Relaxed structures from a DFT study of these cases:
- an S vacancy with added F near the interface of h-BN on monolayer MoS2
- an S vacancy near the interface of h-BN on monolayer MoS2

They can include metastable forms and reference structures, such as a clean host or a free molecule. Learned potentials proposed many of the starting structures, and made any amorphous part.

A periodic cell (B126FMo26N126S52, net moment 1 μB), relaxed in r2SCAN+rVV10:
331
Lattice="11.4384 0 0 0 19.8119 0 0 0 16.3476" pbc="T T T"
S 4.867 0.6 1.481
S 1.786 1.363 1.461
S 10.13 2.131 1.463
S 7.049 2.898 1.484
S 3.988 3.659 1.485
S 0.899 4.426 1.479
S 9.247 5.186 1.491
S 6.173 5.941 1.504
S 3.096 6.702 1.506
S 0.013 7.464 1.509
S 8.372 8.222 1.513
S 5.292 8.982 1.517
S 2.211 9.744 1.517
S 10.573 10.503 1.518
S 7.494 11.264 1.519
S 4.413 12.026 1.519
S 1.333 12.783 1.515
S 9.694 13.542 1.513
S 6.614 14.306 1.513
S 3.536 15.065 1.508
S 0.454 15.815 1.494
S 8.81 16.58 1.492
S 5.737 17.352 1.499
S 2.664 18.108 1.479
S 11.013 18.873 1.465
S 7.927 19.642 1.476
Mo 3.103 0.089 3.019
Mo 0.017 0.852 3.014
Mo 8.371 1.618 3.021
Mo 5.297 2.379 3.041
Mo 2.221 3.142 3.021
Mo 10.572 3.905 3.025
Mo 0.895 17.607 3.026
Mo 9.254 18.37 3.024
Mo 6.177 19.14 3.041
Mo 7.493 4.664 3.05
Mo 4.416 5.425 3.056
Mo 1.335 6.187 3.054
Mo 9.693 6.948 3.061
Mo 6.613 7.709 3.068
Mo 3.533 8.472 3.07
Mo 0.454 9.234 3.072
Mo 8.814 9.995 3.074
Mo 5.734 10.757 3.075
Mo 2.652 11.52 3.075
Mo 11.013 12.28 3.073
Mo 7.936 13.043 3.072
Mo 4.854 13.805 3.071
Mo 1.774 14.565 3.063
Mo 10.134 15.326 3.057
Mo 7.055 16.089 3.058
Mo 3.976 16.851 3.051
S 4.851 0.598 4.592
S 1.794 1.364 4.551
S 10.124 2.129 4.555
S 7.059 2.877 4.596
S 3.97 3.638 4.598
S 0.894 4.394 4.592
S 9.259 5.158 4.604
S 6.175 5.923 4.615
S 3.091 6.685 4.617
S 0.015 7.447 4.618
S 8.376 8.21 4.624
S 5.292 8.974 4.628
S 2.211 9.739 4.628
S 10.574 10.502 4.629
S 7.496 11.266 4.63
S 4.413 12.031 4.63
S 1.333 12.795 4.627
S 9.697 13.558 4.624
S 6.617 14.321 4.624
S 3.533 15.085 4.619
S 0.455 15.848 4.608
S 8.818 16.61 4.606
S 5.735 17.369 4.607
S 2.649 18.133 4.591
S 11.011 18.873 4.558
S 7.943 19.652 4.587
F 0.042 0.871 6.445
B 11.431 0.847 7.897
N 10.34 8.391 7.947
B 10.612 9.806 7.948
N 0.536 10.276 7.943
B 0.809 11.691 7.943
N 11.157 12.634 7.927
B 11.43 14.05 7.942
N 1.354 14.521 7.95
N 6.261 0.372 8.021
B 6.531 1.789 8.032
N 5.439 2.732 7.999
B 8.161 3.675 8.047
B 5.711 4.149 7.972
B 3.261 4.619 8.005
N 7.072 4.62 7.972
B 0.806 5.081 8.025
N 4.622 5.092 7.956
N 2.17 5.559 7.987
B 9.795 5.562 8.005
B 7.345 6.035 7.966
N 11.157 6.031 7.982
B 4.894 6.506 7.964
N 8.706 6.507 7.966
B 2.442 6.975 7.966
N 6.256 6.979 7.971
N 3.805 7.448 7.976
B 11.43 7.445 7.951
N 1.354 7.918 7.95
B 8.978 7.921 7.966
B 6.527 8.394 8.004
B 4.077 8.863 8.007
N 7.889 8.864 7.997
B 1.626 9.333 7.961
N 5.438 9.335 8.036
N 2.988 9.805 8.001
B 8.16 10.279 8.002
B 5.71 10.749 8.043
N 9.522 10.749 7.966
B 3.26 11.22 8.004
N 7.071 11.221 8.034
N 4.621 11.692 8.037
N 2.171 12.162 7.966
B 9.794 12.163 7.952
B 7.343 12.635 8.003
B 4.893 13.106 8.007
N 8.704 13.105 7.967
B 2.443 13.578 7.962
N 6.253 13.578 8
N 3.804 14.05 7.978
B 8.977 14.521 7.963
B 6.526 14.993 7.972
N 10.34 14.992 7.962
B 4.076 15.467 7.97
N 7.888 15.464 7.97
B 1.625 15.936 8.002
N 5.438 15.938 7.962
N 2.987 16.411 7.989
B 10.612 16.407 8.041
B 8.164 16.879 8.012
B 5.713 17.354 7.977
B 3.255 17.83 8.034
N 7.075 17.826 7.996
N 4.622 18.299 8.004
B 7.354 19.242 8.038
B 4.899 19.715 8.035
N 3.814 0.844 8.102
B 4.079 2.26 8.062
N 7.885 2.263 8.088
N 2.993 3.208 8.087
N 0.537 3.673 8.123
N 9.52 4.151 8.082
N 0.537 16.874 8.076
N 9.521 17.345 8.084
N 2.171 18.77 8.129
N 8.712 19.712 8.12
B 2.449 0.379 8.185
B 8.987 1.326 8.168
B 1.632 2.732 8.176
B 10.605 3.196 8.165
B 0.799 18.295 8.159
B 9.807 18.762 8.159
N 11.154 19.215 8.243
N 1.38 1.325 8.282
N 10.323 1.803 8.26
N 8.981 7.894 11.249
N 6.53 8.365 11.242
B 10.342 8.366 11.249
N 4.078 8.837 11.242
B 7.891 8.838 11.243
N 1.627 9.309 11.243
B 5.44 9.309 11.24
B 2.989 9.781 11.242
N 10.614 9.781 11.243
B 0.538 10.253 11.243
N 8.164 10.252 11.24
N 5.712 10.724 11.239
B 9.525 10.725 11.242
N 3.261 11.196 11.242
B 7.074 11.196 11.241
N 0.81 11.668 11.245
B 4.623 11.668 11.242
B 2.172 12.14 11.246
N 9.797 12.14 11.246
N 7.346 12.611 11.245
B 11.159 12.611 11.25
N 4.895 13.083 11.247
N 2.444 0.345 11.313
B 6.256 0.345 11.303
B 3.804 0.816 11.306
N 11.431 0.818 11.315
B 1.352 1.288 11.302
N 8.979 1.289 11.311
N 6.528 1.761 11.301
B 10.342 1.76 11.298
N 4.077 2.233 11.299
B 7.891 2.231 11.3
N 1.627 2.706 11.306
B 5.439 2.704 11.294
B 2.987 3.177 11.296
N 10.614 3.178 11.303
B 0.537 3.649 11.297
N 8.163 3.648 11.289
N 5.712 4.12 11.28
B 9.526 4.12 11.289
N 3.261 4.592 11.283
B 7.074 4.591 11.276
N 0.81 5.065 11.285
B 4.622 5.064 11.272
B 2.171 5.536 11.275
N 9.798 5.536 11.276
N 7.347 6.006 11.26
B 11.159 6.008 11.272
N 4.895 6.479 11.255
B 8.708 6.479 11.261
N 2.444 6.951 11.258
B 6.257 6.951 11.252
B 3.806 7.423 11.251
N 11.432 7.423 11.257
B 1.355 7.894 11.252
B 8.708 13.083 11.25
N 2.444 13.555 11.254
B 6.257 13.555 11.251
B 3.806 14.026 11.256
N 11.431 14.026 11.261
B 1.355 14.498 11.266
N 8.98 14.498 11.262
N 6.529 14.97 11.261
B 10.342 14.97 11.271
N 4.078 15.441 11.268
B 7.891 15.442 11.27
N 1.627 15.912 11.282
B 5.44 15.913 11.271
B 2.989 16.384 11.283
N 10.614 16.384 11.289
B 0.538 16.857 11.293
N 8.163 16.856 11.286
N 5.712 17.328 11.285
B 9.525 17.329 11.295
N 3.261 17.799 11.297
B 7.073 17.799 11.292
N 0.81 18.27 11.308
B 4.622 18.271 11.296
B 2.171 18.742 11.306
N 9.796 18.743 11.31
N 7.345 19.214 11.303
B 11.159 19.216 11.302
N 4.894 19.686 11.304
B 8.708 19.686 11.308
B 11.432 0.82 14.449
N 5.441 9.311 14.442
B 5.712 10.726 14.439
N 7.074 11.198 14.448
N 4.623 11.669 14.448
B 2.443 0.349 14.494
N 3.805 0.82 14.534
N 1.354 1.292 14.46
B 8.982 1.291 14.494
N 10.343 1.763 14.458
N 7.892 2.234 14.538
B 1.626 2.706 14.497
N 2.988 3.178 14.54
B 10.614 3.177 14.493
N 0.537 3.649 14.501
B 8.164 3.649 14.549
N 9.526 4.121 14.53
B 0.81 5.064 14.537
B 9.797 5.537 14.545
B 7.347 6.01 14.548
B 4.896 6.482 14.535
N 8.708 6.481 14.544
B 2.445 6.953 14.538
N 6.258 6.954 14.519
N 3.807 7.425 14.513
N 1.356 7.896 14.542
B 8.98 7.897 14.524
B 6.529 8.369 14.477
N 10.342 8.368 14.542
B 4.08 8.839 14.475
N 7.891 8.84 14.482
B 1.629 9.311 14.523
N 2.99 9.782 14.482
B 10.614 9.783 14.536
N 0.538 10.254 14.541
B 8.163 10.255 14.479
N 9.524 10.726 14.517
B 3.262 11.197 14.481
B 0.811 11.669 14.546
N 2.173 12.14 14.524
B 9.797 12.141 14.539
B 7.346 12.612 14.486
B 4.895 13.083 14.484
N 8.707 13.084 14.528
B 2.445 13.555 14.54
N 6.256 13.555 14.492
N 3.806 14.027 14.522
B 6.529 14.97 14.535
B 4.078 15.442 14.547
B 10.615 16.387 14.545
N 0.539 16.86 14.534
B 8.165 16.858 14.548
N 9.526 17.331 14.527
B 3.261 17.803 14.54
B 0.81 18.275 14.492
N 2.172 18.746 14.499
B 9.799 18.746 14.489
B 7.348 19.217 14.54
N 11.16 19.217 14.456
N 8.71 19.688 14.498
N 6.258 0.348 14.558
B 6.53 1.763 14.562
B 4.077 2.235 14.553
N 5.44 2.707 14.582
B 5.713 4.122 14.58
B 3.261 4.593 14.556
N 7.075 4.594 14.574
N 4.623 5.066 14.572
N 2.172 5.537 14.551
N 11.159 6.008 14.551
B 11.432 7.424 14.551
N 11.159 12.612 14.569
B 11.432 14.028 14.574
N 1.356 14.499 14.571
B 8.98 14.499 14.553
N 10.342 14.972 14.573
N 7.891 15.443 14.551
B 1.627 15.916 14.555
N 5.44 15.914 14.554
N 2.989 16.387 14.554
B 5.713 17.33 14.563
N 7.075 17.802 14.556
N 4.623 18.274 14.56
B 4.895 19.689 14.554

A periodic cell (B126FMo26N126S52, charge +1), relaxed in r2SCAN+rVV10:
331
Lattice="11.4384 0 0 0 19.8119 0 0 0 16.3476" pbc="T T T"
S 5 0.347 1.504
S 1.959 1.111 1.472
S 10.275 1.881 1.482
S 7.156 2.662 1.472
S 4.115 3.416 1.502
S 1.071 4.201 1.475
S 9.379 4.976 1.476
S 6.311 5.707 1.511
S 3.249 6.471 1.513
S 0.164 7.235 1.517
S 8.516 7.997 1.518
S 5.443 8.747 1.523
S 2.363 9.508 1.525
S 10.722 10.271 1.525
S 7.644 11.03 1.527
S 4.564 11.788 1.528
S 1.483 12.546 1.526
S 9.843 13.307 1.524
S 6.764 14.068 1.524
S 3.684 14.826 1.523
S 0.605 15.575 1.516
S 8.959 16.34 1.514
S 5.874 17.101 1.513
S 2.806 17.865 1.512
S 11.164 18.593 1.475
S 8.053 19.366 1.474
Mo 0.213 0.553 3.005
Mo 8.44 1.35 3.006
Mo 2.353 2.897 3.046
Mo 10.734 3.737 3.007
Mo 7.635 4.422 3.048
Mo 9.399 18.133 3.05
Mo 5.426 2.139 3.055
Mo 4.556 5.187 3.068
Mo 1.491 5.955 3.064
Mo 9.832 6.722 3.065
Mo 6.761 7.474 3.076
Mo 3.684 8.236 3.08
Mo 0.603 9.001 3.08
Mo 8.963 9.762 3.082
Mo 5.885 10.52 3.084
Mo 2.804 11.281 3.085
Mo 11.162 12.044 3.084
Mo 8.085 12.806 3.084
Mo 5.005 13.564 3.084
Mo 1.924 14.322 3.082
Mo 10.284 15.085 3.077
Mo 7.201 15.848 3.076
Mo 4.121 16.605 3.075
Mo 1.04 17.357 3.063
Mo 6.315 18.882 3.06
Mo 3.247 19.656 3.058
S 10.276 1.88 4.29
S 4.999 0.354 4.616
S 1.925 1.112 4.603
S 7.183 2.643 4.604
S 4.104 3.403 4.614
S 1.042 4.176 4.606
S 9.395 4.939 4.607
S 6.322 5.684 4.62
S 3.244 6.455 4.631
S 0.161 7.218 4.626
S 8.52 7.982 4.634
S 5.444 8.737 4.638
S 2.362 9.502 4.639
S 10.722 10.266 4.64
S 7.646 11.028 4.641
S 4.565 11.788 4.642
S 1.482 12.55 4.642
S 9.844 13.315 4.64
S 6.767 14.077 4.639
S 3.683 14.835 4.639
S 0.604 15.592 4.634
S 8.964 16.366 4.624
S 5.879 17.117 4.63
S 2.8 17.879 4.623
S 11.162 18.634 4.606
S 8.071 19.4 4.605
F 10.276 1.878 5.879
N 4.576 5.142 7.935
B 4.848 6.559 7.95
N 11.113 12.692 7.942
B 11.385 14.108 7.939
B 8.933 14.579 7.944
N 10.295 15.052 7.926
N 6.211 0.428 8.018
N 3.756 0.899 7.994
B 6.485 1.842 8.045
B 4.03 2.313 7.991
N 5.394 2.784 7.98
N 2.939 3.256 8.005
B 5.666 4.199 7.971
B 3.213 4.671 7.971
N 7.029 4.669 7.999
B 0.761 5.141 8.044
N 2.123 5.613 7.975
B 9.75 5.613 8.046
B 7.3 6.086 7.979
N 11.112 6.085 8.016
N 8.662 6.556 7.983
B 2.397 7.03 7.966
N 6.211 7.03 7.954
N 3.759 7.502 7.962
B 11.384 7.501 7.974
N 1.308 7.974 7.966
B 8.933 7.973 7.966
B 6.482 8.447 7.984
N 10.295 8.445 7.953
B 4.032 8.918 8.004
N 7.844 8.918 7.974
B 1.581 9.39 7.985
N 5.393 9.39 8.019
N 2.943 9.861 8.02
B 10.568 9.861 7.957
N 0.492 10.333 7.969
B 8.116 10.334 7.985
B 5.665 10.805 8.041
N 9.478 10.805 7.957
B 3.215 11.277 8.038
N 7.026 11.277 8.02
B 0.764 11.748 7.976
N 2.126 12.22 8.012
B 9.75 12.22 7.951
B 7.298 12.692 8.001
B 4.848 13.163 8.036
N 8.66 13.164 7.956
B 2.398 13.635 7.996
N 6.209 13.636 8.013
N 3.759 14.107 8.013
N 1.308 14.579 7.953
B 6.482 15.05 7.979
B 4.031 15.522 7.98
N 7.843 15.524 7.951
B 1.58 15.995 7.961
N 5.393 15.994 7.968
N 2.941 16.467 7.961
B 10.567 16.468 7.967
N 0.49 16.941 7.974
B 8.117 16.939 7.978
B 5.666 17.41 7.966
N 9.479 17.413 8.002
B 3.213 17.882 7.975
N 7.028 17.883 7.983
B 0.762 18.355 8.045
N 4.575 18.354 7.96
N 2.123 18.826 8.02
B 7.301 19.297 8.047
B 4.848 19.768 7.985
B 2.394 0.429 8.051
N 1.306 1.371 8.142
N 7.845 2.313 8.137
B 1.579 2.785 8.105
N 0.489 3.728 8.139
B 8.117 3.728 8.102
N 9.479 4.199 8.14
N 4.576 11.748 8.06
B 9.751 18.825 8.104
N 11.112 19.298 8.14
N 8.661 19.769 8.14
B 11.384 0.899 8.233
B 8.933 1.37 8.232
B 10.567 3.257 8.232
N 10.295 1.842 8.346
N 5.666 10.804 11.248
N 3.215 11.276 11.249
B 7.028 11.276 11.249
N 0.763 11.747 11.25
B 4.577 11.747 11.248
B 2.125 12.219 11.249
N 7.3 12.691 11.249
N 4.849 13.163 11.249
N 2.398 0.426 11.305
B 6.21 0.426 11.3
B 3.76 0.898 11.296
N 11.386 0.897 11.336
B 1.309 1.369 11.321
N 8.933 1.369 11.337
N 6.483 1.841 11.307
B 10.296 1.841 11.337
N 4.032 2.313 11.294
B 7.844 2.313 11.322
N 1.581 2.785 11.316
B 5.394 2.785 11.296
B 2.943 3.257 11.298
N 10.568 3.257 11.337
B 0.492 3.729 11.32
N 8.117 3.728 11.316
N 5.666 4.2 11.287
B 9.479 4.201 11.32
N 3.215 4.672 11.285
B 7.028 4.672 11.294
N 0.764 5.144 11.301
B 4.577 5.144 11.278
B 2.126 5.616 11.284
N 9.751 5.616 11.301
N 7.3 6.087 11.279
B 11.113 6.088 11.292
N 4.849 6.558 11.265
B 8.662 6.559 11.282
N 2.398 7.03 11.268
B 6.211 7.03 11.266
B 3.76 7.502 11.261
N 11.385 7.502 11.273
B 1.308 7.974 11.265
N 8.934 7.974 11.266
N 6.483 8.445 11.256
B 10.296 8.446 11.264
N 4.032 8.917 11.253
B 7.845 8.917 11.257
N 1.581 9.389 11.255
B 5.394 9.389 11.251
B 2.942 9.861 11.251
N 10.568 9.86 11.255
B 0.491 10.332 11.253
N 8.117 10.332 11.251
B 9.479 10.804 11.252
N 9.751 12.219 11.25
B 11.113 12.691 11.251
B 8.662 13.162 11.251
N 2.398 13.634 11.251
B 6.211 13.634 11.25
B 3.76 14.106 11.252
N 11.385 14.106 11.255
B 1.308 14.577 11.257
N 8.934 14.578 11.257
N 6.483 15.05 11.255
B 10.296 15.049 11.262
N 4.032 15.521 11.257
B 7.845 15.521 11.262
N 1.581 15.993 11.266
B 5.394 15.992 11.26
B 2.943 16.464 11.266
N 10.568 16.464 11.277
B 0.492 16.936 11.281
N 8.117 16.936 11.277
N 5.666 17.408 11.271
B 9.479 17.407 11.289
N 3.215 17.879 11.277
B 7.028 17.879 11.283
N 0.764 18.351 11.3
B 4.577 18.351 11.279
B 2.126 18.822 11.295
N 9.751 18.823 11.313
N 7.3 19.294 11.302
B 11.113 19.294 11.319
N 4.849 19.766 11.289
B 8.661 19.766 11.319
N 4.577 11.746 14.441
B 2.397 0.426 14.535
B 11.385 0.897 14.486
N 1.307 1.369 14.504
B 8.934 1.368 14.49
B 6.484 1.84 14.546
N 10.296 1.84 14.475
N 7.845 2.311 14.516
B 1.579 2.784 14.521
B 10.567 3.255 14.491
N 0.49 3.727 14.511
B 8.117 3.727 14.528
N 9.478 4.198 14.513
B 0.763 5.142 14.541
B 9.75 5.614 14.539
N 3.76 7.502 14.549
B 6.482 8.446 14.524
B 4.032 8.918 14.5
N 7.844 8.917 14.533
B 1.582 9.389 14.522
N 5.394 9.389 14.483
N 2.943 9.86 14.483
N 0.492 10.331 14.537
B 8.116 10.333 14.518
B 5.666 10.804 14.46
N 9.478 10.803 14.546
B 3.216 11.275 14.463
N 7.027 11.275 14.481
B 0.765 11.746 14.527
N 2.126 12.217 14.49
B 7.299 12.69 14.501
B 4.848 13.161 14.465
N 8.66 13.161 14.548
B 2.398 13.632 14.507
N 6.21 13.633 14.488
N 3.759 14.104 14.489
B 6.482 15.047 14.529
B 4.032 15.518 14.527
N 5.393 15.991 14.541
B 0.763 18.351 14.536
N 2.125 18.823 14.547
B 9.752 18.822 14.518
B 7.301 19.293 14.537
N 11.113 19.295 14.505
N 8.662 19.766 14.506
N 6.211 0.425 14.554
N 3.759 0.897 14.563
B 4.031 2.312 14.569
N 5.394 2.783 14.58
N 2.941 3.255 14.566
B 5.666 4.199 14.583
B 3.214 4.671 14.578
N 7.028 4.67 14.57
N 4.576 5.143 14.599
N 2.125 5.614 14.571
B 7.3 6.087 14.565
N 11.112 6.085 14.552
B 4.849 6.559 14.57
N 8.661 6.557 14.561
B 2.398 7.031 14.557
N 6.211 7.031 14.563
B 11.385 7.502 14.558
N 1.309 7.973 14.552
B 8.933 7.974 14.555
N 10.296 8.445 14.565
B 10.568 9.861 14.551
B 9.751 12.218 14.552
N 11.113 12.689 14.561
B 11.386 14.104 14.569
N 1.309 14.575 14.554
B 8.933 14.576 14.568
N 10.296 15.048 14.591
N 7.844 15.52 14.563
B 1.581 15.991 14.559
N 2.942 16.463 14.556
B 10.568 16.463 14.573
N 0.492 16.936 14.568
B 8.117 16.935 14.56
B 5.666 17.406 14.559
N 9.479 17.408 14.56
B 3.214 17.878 14.559
N 7.028 17.879 14.559
N 4.576 18.35 14.571
B 4.849 19.765 14.564

A periodic cell (B126FMo26N126S52, charge +1), relaxed in r2SCAN+rVV10:
331
Lattice="11.4384 0 0 0 19.8119 0 0 0 16.3476" pbc="T T T"
S 7.922 0.118 1.471
S 4.881 0.872 1.501
S 1.836 1.657 1.473
S 10.144 2.433 1.475
S 7.076 3.163 1.51
S 4.015 3.928 1.512
S 0.93 4.691 1.516
S 9.281 5.454 1.517
S 6.208 6.203 1.523
S 3.128 6.965 1.524
S 0.049 7.727 1.525
S 8.409 8.486 1.526
S 5.329 9.244 1.527
S 2.248 10.002 1.526
S 10.609 10.764 1.523
S 7.53 11.524 1.523
S 4.449 12.282 1.522
S 1.371 13.031 1.515
S 9.725 13.796 1.513
S 6.64 14.558 1.512
S 3.571 15.321 1.51
S 0.491 16.049 1.474
S 8.819 16.822 1.474
S 5.766 17.615 1.503
S 2.724 18.378 1.47
S 11.04 19.149 1.481
Mo 3.118 0.353 3.043
Mo 0.061 1.193 3.005
Mo 8.401 1.879 3.047
Mo 10.165 15.589 3.049
Mo 0.979 17.821 3.004
Mo 9.205 18.618 3.005
Mo 5.322 2.644 3.066
Mo 2.257 3.412 3.062
Mo 10.598 4.178 3.064
Mo 7.527 4.931 3.075
Mo 4.449 5.693 3.079
Mo 1.369 6.457 3.079
Mo 9.728 7.218 3.081
Mo 6.65 7.976 3.084
Mo 3.57 8.737 3.084
Mo 0.489 9.5 3.084
Mo 8.851 10.262 3.083
Mo 5.77 11.021 3.083
Mo 2.689 11.778 3.081
Mo 11.05 12.541 3.076
Mo 7.966 13.304 3.075
Mo 4.886 14.061 3.074
Mo 1.805 14.813 3.062
Mo 7.081 16.339 3.059
Mo 4.012 17.112 3.056
Mo 6.192 19.407 3.054
S 11.041 19.148 4.289
S 7.949 0.099 4.603
S 4.87 0.859 4.612
S 1.808 1.632 4.604
S 10.161 2.396 4.606
S 7.087 3.141 4.619
S 4.01 3.912 4.629
S 0.927 4.675 4.625
S 9.286 5.438 4.633
S 6.209 6.193 4.637
S 3.127 6.958 4.639
S 0.049 7.722 4.639
S 8.411 8.484 4.64
S 5.33 9.244 4.642
S 2.248 10.006 4.641
S 10.61 10.772 4.64
S 7.532 11.534 4.639
S 4.448 12.291 4.638
S 1.369 13.049 4.633
S 9.73 13.823 4.623
S 6.644 14.574 4.63
S 3.565 15.336 4.621
S 0.49 16.09 4.605
S 8.836 16.857 4.605
S 5.765 17.622 4.615
S 2.69 18.38 4.601
F 11.046 19.147 5.877
N 5.428 2.634 7.934
B 5.7 4.05 7.945
N 7.063 4.522 7.949
N 0.526 10.183 7.941
B 0.798 11.599 7.937
N 2.16 12.071 7.949
B 9.785 12.071 7.95
N 11.147 12.544 7.926
N 6.246 0.276 7.98
N 3.791 0.747 8.01
B 6.518 1.691 7.969
B 4.065 2.162 7.973
N 7.881 2.161 7.996
B 1.613 2.633 8.046
N 2.975 3.105 7.977
B 10.603 3.104 8.046
N 0.525 3.576 8.018
B 8.152 3.577 7.975
N 9.514 4.048 7.982
B 3.249 4.521 7.962
B 0.798 4.992 7.972
N 4.611 4.994 7.955
N 2.16 5.465 7.96
B 9.785 5.465 7.966
B 7.334 5.938 7.981
N 11.147 5.936 7.952
B 4.884 6.41 7.996
N 8.696 6.409 7.974
B 2.433 6.881 7.976
N 6.245 6.881 8.014
N 3.795 7.353 8.009
B 11.42 7.353 7.955
N 1.344 7.824 7.962
B 8.968 7.825 7.989
B 6.517 8.297 8.041
N 10.33 8.296 7.96
B 4.067 8.768 8.031
N 7.879 8.768 8.026
B 1.616 9.24 7.97
N 2.978 9.711 8.004
B 10.602 9.712 7.956
B 8.15 10.183 8.01
B 5.7 10.655 8.039
N 9.512 10.655 7.965
B 3.25 11.127 7.992
N 7.061 11.127 8.023
N 4.611 11.598 8.013
B 7.334 12.542 7.986
B 4.883 13.013 7.982
N 8.695 13.015 7.957
B 2.432 13.487 7.957
N 6.245 13.486 7.972
N 3.794 13.958 7.96
B 11.419 13.959 7.963
N 1.342 14.432 7.969
B 8.969 14.43 7.978
B 6.517 14.901 7.967
N 10.331 14.904 7.998
B 4.065 15.373 7.975
N 7.88 15.375 7.981
B 1.613 15.847 8.041
N 5.427 15.845 7.96
N 2.975 16.318 8.018
B 8.153 16.789 8.044
B 5.7 17.26 7.984
N 7.063 17.731 8.015
N 4.609 18.203 7.996
B 7.336 19.145 8.043
B 4.882 19.617 7.994
B 2.431 0.277 8.108
N 1.341 1.219 8.142
B 8.969 1.219 8.1
N 10.331 1.69 8.138
N 5.428 9.24 8.059
B 10.602 16.317 8.1
N 0.525 16.79 8.135
N 9.513 17.26 8.137
B 3.246 17.732 8.052
N 2.158 18.674 8.143
N 8.697 19.616 8.136
B 11.419 0.748 8.232
B 0.798 18.203 8.23
B 9.785 18.674 8.23
N 11.147 19.145 8.344
N 6.521 8.297 11.248
N 4.069 8.769 11.248
B 7.882 8.769 11.248
N 1.618 9.241 11.249
B 5.431 9.241 11.247
B 2.98 9.712 11.249
N 10.606 9.712 11.25
N 8.155 10.184 11.248
N 5.704 10.656 11.248
B 7.065 11.127 11.25
N 2.436 0.278 11.313
B 6.248 0.278 11.295
B 3.797 0.75 11.295
N 11.423 0.751 11.335
B 1.346 1.222 11.317
N 8.971 1.222 11.316
N 6.52 1.693 11.287
B 10.333 1.694 11.319
N 4.07 2.165 11.282
B 7.882 2.165 11.293
N 1.619 2.637 11.298
B 5.431 2.637 11.276
B 2.98 3.109 11.282
N 10.606 3.109 11.299
B 0.529 3.581 11.29
N 8.155 3.58 11.278
N 5.704 4.052 11.264
B 9.517 4.052 11.281
N 3.252 4.524 11.266
B 7.065 4.524 11.265
N 0.801 4.995 11.271
B 4.614 4.995 11.259
B 2.163 5.467 11.263
N 9.789 5.467 11.265
N 7.338 5.938 11.255
B 11.15 5.939 11.263
N 4.887 6.41 11.252
B 8.699 6.411 11.256
N 2.435 6.882 11.254
B 6.248 6.882 11.251
B 3.797 7.354 11.25
N 11.423 7.354 11.254
B 1.346 7.825 11.252
N 8.972 7.825 11.25
B 10.333 8.297 11.251
B 0.529 10.184 11.251
B 9.516 10.656 11.251
N 3.252 11.127 11.25
N 0.801 11.599 11.255
B 4.614 11.599 11.251
B 2.163 12.07 11.256
N 9.789 12.071 11.256
N 7.338 12.543 11.255
B 11.15 12.542 11.261
N 4.887 13.014 11.256
B 8.699 13.014 11.262
N 2.436 13.486 11.265
B 6.248 13.486 11.26
B 3.797 13.957 11.265
N 11.423 13.958 11.276
B 1.346 14.429 11.28
N 8.972 14.43 11.277
N 6.521 14.901 11.271
B 10.333 14.901 11.289
N 4.07 15.373 11.276
B 7.882 15.373 11.283
N 1.619 15.844 11.299
B 5.431 15.844 11.278
B 2.98 16.316 11.293
N 10.606 16.316 11.313
B 0.529 16.787 11.318
N 8.154 16.788 11.303
N 5.704 17.26 11.288
B 9.516 17.259 11.32
N 3.253 17.731 11.303
B 7.065 17.731 11.3
N 0.802 18.203 11.335
B 4.614 18.203 11.294
B 2.163 18.675 11.319
N 9.788 18.675 11.337
N 7.337 19.146 11.307
B 11.151 19.147 11.336
N 4.887 19.618 11.292
B 8.699 19.618 11.322
N 5.433 9.241 14.441
B 2.436 0.278 14.509
B 11.424 0.75 14.486
N 1.346 1.221 14.498
B 8.973 1.221 14.53
N 10.335 1.692 14.51
B 1.619 2.636 14.531
B 10.607 3.108 14.536
N 0.53 3.579 14.545
B 7.338 5.941 14.526
B 4.888 6.412 14.507
N 8.7 6.412 14.531
B 2.438 6.883 14.529
N 6.25 6.883 14.487
N 3.799 7.354 14.493
N 1.348 7.825 14.542
B 8.972 7.827 14.513
B 6.522 8.298 14.459
N 10.334 8.298 14.541
B 4.072 8.769 14.469
N 7.883 8.77 14.473
B 1.621 9.241 14.532
N 2.982 9.712 14.497
B 10.607 9.712 14.546
B 8.155 10.184 14.49
B 5.705 10.655 14.46
N 9.516 10.656 14.537
B 3.255 11.126 14.509
N 7.066 11.127 14.477
N 4.616 11.598 14.487
B 7.338 12.541 14.519
B 4.888 13.012 14.523
N 6.249 13.485 14.534
B 1.62 15.845 14.538
N 2.981 16.317 14.545
B 10.608 16.316 14.525
N 0.531 16.789 14.509
B 8.157 16.788 14.544
N 9.519 17.26 14.516
B 3.253 17.732 14.528
B 0.803 18.203 14.484
N 2.164 18.675 14.495
B 9.79 18.674 14.496
N 11.152 19.146 14.475
N 8.701 19.618 14.522
N 6.25 0.278 14.579
N 3.797 0.75 14.553
B 6.522 1.693 14.583
B 4.07 2.165 14.57
N 7.884 2.164 14.574
N 5.432 2.637 14.597
N 2.98 3.108 14.562
B 8.156 3.581 14.567
B 5.705 4.053 14.572
N 9.518 4.052 14.56
B 3.254 4.524 14.557
N 7.067 4.525 14.567
B 0.803 4.996 14.557
N 4.616 4.997 14.554
N 2.165 5.467 14.555
B 9.789 5.468 14.553
N 11.152 5.939 14.564
B 11.424 7.355 14.551
N 0.531 10.183 14.561
B 0.803 11.598 14.57
N 2.165 12.07 14.557
B 9.789 12.07 14.56
N 11.152 12.542 14.589
N 8.7 13.014 14.556
B 2.437 13.485 14.561
N 3.799 13.957 14.554
B 11.424 13.957 14.576
N 1.348 14.43 14.572
B 8.973 14.429 14.561
B 6.522 14.9 14.557
N 10.335 14.902 14.565
B 4.07 15.372 14.557
N 7.884 15.373 14.562
N 5.432 15.844 14.57
B 5.705 17.259 14.563
N 7.067 17.731 14.559
N 4.615 18.203 14.557
B 7.34 19.146 14.551
B 4.887 19.618 14.562
